iron cobalt nickel boride (FeCoNi2B4) in #6, +3% axial strain in the [100] direction by MACE-MPA-0 (machine-learned potential) → E_strain 6.480 meV/atom, uniaxial stress (tension positive) 8.361 GPa